Simulation summary

Q: What does optB88-vdW give for the (1 0 0) surface plane of LaIr2Ge2 [P4/nmm] (8.5 Å film) (remark: doubtful: it includes the strain energy of another functional's geometry)?
A: The surface energy σ is 1.4 J/m^2.